Computed values

1. tetragonal LaAg2HgSi in I4mm, no. 107: r²SCAN+SOC calculated Eg 0.00 eV
2. rhombohedral BiAlO3 in R3c: PET-OMat-S (machine-learned potential) average volume per atom 11.4 A^3/atom
3. Ga2C in P63/mmc: HSE06 hybrid DFT (remark: doubtful) calculated Eg 0.26 eV
4. tetragonal WNi2Al in P4/mmm, no. 123: MACE-MPA-0 (machine-learned potential) formation enthalpy -0.30 eV/atom
5. orthorhombic Nb5Zn in Cmmm, no. 65: r2SCAN meta-GGA crystallographic density Dx 8.449 g cm⁻³, average nearest-neighbor distance 2.798 angstrom, a-axis lattice constant 4.500 angstrom, unit-cell parameter b 13.50 angstrom, c-axis length 3.430 angstrom, avg. NN distance at the Zn site (14 neighbors) 3.003 angstrom
6. orthorhombic NiInSn in Ima2, no. 46: PET-OMat-S (machine-learned potential) highest Γ-point phonon frequency of the simulation cell 180.4 1/cm
7. orthorhombic VRu2 in Immm, no. 71, -1.6% biaxial strain in the (100) plane: DFT (PBEsol) minimum optical phonon frequency ω_min at the Γ point (imaginary modes negative) 100.3 1/cm
8. tetragonal TaVSi2P2 in P4mm, no. 99, on the lattice of TaVSi2As2: HSE06 hybrid DFT calculated Eg 0.00 eV
9. tetragonal TiRu4Al3 in P4/mmm, no. 123: MS0 average volume per atom 13.5 A^3/atom
10. trigonal WSi2C3 in P3m1, no. 156: r2SCAN meta-GGA crystallographic density Dx 6.822 g cm⁻³, average nearest-neighbor distance 1.910 angstrom, a-axis lattice constant 3.096 angstrom, c-axis length 8.095 angstrom, avg. NN distance at the W site (4 neighbors) 2.051 angstrom
11. tetragonal La2CoIrGe2 in P-4m2, no. 115: r2SCAN meta-GGA total magnetic moment per atom 0.11 Bohr magnetons per atom
12. tetragonal V2PtGa in P4/mmm, no. 123: MACE-MPA-0 (machine-learned potential) (remark: without LO-TO splitting) highest optical phonon frequency at Γ 203 1/cm
13. orthorhombic Zr4CN3 in Amm2, no. 38, on the lattice of Nb4CN3: DFT (PBEsol) electron-phonon mass enhancement parameter λ 0.691, 300 K electron mean free path 3.131 nm
14. Hf4SnPN2 in P-6m2: HISS average DOS within approximately ±0.2 eV of the Fermi level 0.228 states/eV per atom
15. hexagonal Hf4ZnGaC2 in P-6m2, no. 187: TPSS average volume per atom 16.2 A^3/atom
16. tetragonal Li2TlGaSe4 in I-4, no. 82: SOGGA CBM effective mass 0.21 m_0
17. hexagonal YZrB4 in P6/mmm, no. 191: r2SCAN meta-GGA formation enthalpy -0.86 eV/atom
18. half-Heusler HfIrBi in F-43m, no. 216: r2SCAN meta-GGA formation enthalpy -0.72 eV/atom
19. tetragonal MgBeGe2P4 in I-4, no. 82: r2SCAN meta-GGA εs 11.0
20. RhCu3 in Pmmm: r2SCAN meta-GGA average volume per atom 12.2 A^3/atom
21. tetragonal LaNbS4 in I4_1/a, no. 88: evGW@r²SCAN calculated direct band gap 2.886 eV
22. monoclinic CaTl2I4 in C2/m, no. 12, at 2 GPa: HSE06 hybrid DFT calculated Eg 3.30 eV
23. YRhC2 in Amm2, +1% uniaxial strain along [010]: HSE06 hybrid DFT average DOS within approximately ±0.2 eV of the Fermi level 0.121 states/eV per atom, energy difference ΔE with respect to the unstrained lattice 0.968 meV atom⁻¹, tension-positive uniaxial stress 2.191 GPa
24. tetragonal ZnIn2SnN4 in I-4, no. 82, +2.25% shear strain between [100] and [001]: DFT (PBEsol) (remark: without LO-TO splitting) highest optical phonon frequency at Γ 606 1/cm